Simulation summary

rigid-ion Morse (force field) run on SnSiO4 in P2, (100)-plane biaxial strain: +0.8% finished: E_strained − E_unstrained = 0.339 meV atom⁻¹, ⟨σ∥⟩ (tension positive) = 0.472 GPa
MACE-MPA-0 (machine-learned potential) run on NiPdSi2 in P21/m finished: Voigt–Reuss–Hill shear modulus = 66.45 GPa, Young's modulus (Voigt–Reuss–Hill average) = 174.9 GPa
r2SCAN run on BeHgZnTe3 in Cm finished: formation energy = -0.39 eV atom⁻¹
PBEsol run on Fe7CoMnNi5 in P4mm (remark: doubtful) finished: calculated electronic band gap = 0.00 eV
PET-OMAD-S (machine-learned potential) run on ZrTaSi2 in Pmmm finished: softest optical mode frequency at q = 0 (negative if unstable) = -97.57 1/cm
PBEsol run on W2AlN3 in Immm, under 12 GPa finished: unit-cell edge length a = 2.798 Å, unit-cell parameter b = 4.115 Å, lattice parameter c = 9.516 Å, mass density = 13.24 g/cm^3, average nearest-neighbor distance ⟨dNN⟩ = 2.007 Å, smallest first-neighbour distance of tungsten = 2.099 Å
BLYP+D3 run on Mg2Cd2Zn3O7 in R3m, -1.2% biaxial strain in the (0001) plane finished: E_strained − E_unstrained = 2.277 meV atom⁻¹, ⟨σ∥⟩ (tension positive) = -2.081 GPa
PBE run on GeSiCSn in R3m, -3% biaxial strain in the (0001) plane finished: unit-cell edge length a = 3.657 Å, lattice parameter c = 18.78 Å, mass density = 5.300 g/cm^3, average nearest-neighbor distance ⟨dNN⟩ = 2.089 Å, smallest first-neighbour distance of silicon = 1.898 Å, longest Si bond length in the first coordination shell = 1.898 Å
r2SCAN run on Zr4Al3 in P6/mmm finished: mean atomic volume = 19.7 Å³/atom
PET-OMat-S (machine-learned potential) run on Ir2PtNiAl4 in Pm (remark: without LO-TO splitting) finished: ω_max(Γ) = 380 1/cm
MACE-MPA-0 (machine-learned potential) run on InAl2As3 in P3m1, (0001)-plane biaxial strain: -1% finished: E_strained − E_unstrained = 2.203 meV atom⁻¹, ⟨σ∥⟩ (tension positive) = -1.426 GPa
rev-vdW-DF2 run on AuGaNI in R3m finished: DOS within ~0.2 eV of EF = 0.338 states/eV per atom, average vF = 6.076 10⁵ m/s
PET-MAD-S 1.6 (machine-learned potential) run on tetragonal ZrO2, uniaxial strain ∥ [110]: +2% finished: E_strained − E_unstrained = 5.742 meV atom⁻¹, uniaxial tensile stress (negative in compression) = 8.083 GPa
PBE run on Co3Cu2 in P3m1, (0001)-plane biaxial strain: +1% finished: strain perpendicular to the (0001) plane = -0.626 %
GFN1-xTB (tight binding) run on Ti in P6/mmm, +0.5% uniaxial strain along [11-20] finished: E_strained − E_unstrained = 0.393 meV atom⁻¹, uniaxial tensile stress (negative in compression) = 0.799 GPa
PBEsol+D3(BJ) run on Ga5P2As2Sb in Cm finished: hole effective mass (harmonic mean over directions) = 0.108 m_0
LDA run on Hf2Au in I4/mmm finished: softest optical mode frequency at q = 0 (negative if unstable) = 86.89 1/cm
PBE run on AlRh in C2/m finished: average nearest-neighbor distance at the 12-coordinate Rh site = 2.741 Å
PBE+U run on VCr3F12 in I4/mmm finished: magnetization M = 0.31 μB/atom
PBEsol run on Ti2GaAl in Pmmm finished: mean atomic volume = 15.4 Å³/atom
LDA run on Cr2Br5 in C2/c finished: formation energy = -0.87 eV atom⁻¹
PBE+D3(BJ) run on Cd2Hg2Cl3I5 in Pmm2, (001)-plane biaxial strain: +1% finished: mean atomic volume = 35.3 Å³/atom
PET-OMAD-S (machine-learned potential) run on HfGeO4 in Cmmm (remark: without LO-TO splitting) finished: ω_max(Γ) = 791 1/cm
SCAN run on AlGa5N6 in Cm (remark: doubtful: it includes the strain energy of another functional's geometry) finished: formation energy = -0.74 eV atom⁻¹
r2SCAN run on BaSnSe2Te, free-standing 2D crystal finished: DOS within ~0.2 eV of EF = 1.149 states/eV per atom
HSE06@PBE run on Li8SiGeO8 in Amm2 finished: calculated electronic band gap = 6.50 eV
PET-OMat-S (machine-learned potential) run on Zr2Ti2VN5 in R3m finished: softest optical mode frequency at q = 0 (negative if unstable) = 114.2 1/cm
PET-MAD-S 1.6 (machine-learned potential) run on TaMo5 in P2/m finished: softest optical mode frequency at q = 0 (negative if unstable) = 103.1 1/cm
PBEsol run on GeSn4C in P3m1 finished: formation energy = 0.73 eV atom⁻¹
PBE run on YSc2InN4 in P2/m, uniaxial ε_[001] = +1%, ε⊥ = 0 finished: average nearest-neighbor distance ⟨dNN⟩ = 2.307 Å, smallest first-neighbour distance of indium = 2.377 Å, longest In bond length in the first coordination shell = 2.445 Å
PBEsol run on Cu3Ge in P-6m2, (0001)-plane biaxial strain: +0.75% finished: DOS within ~0.2 eV of EF = 0.287 states/eV per atom, average vF = 9.793 10⁵ m/s, ⟨σ∥⟩ (tension positive) = 1.501 GPa
LAK run on Hf2CN in R-3m, +1% equibiaxial strain in (0001), other strain components zero finished: calculated electronic band gap = 0.00 eV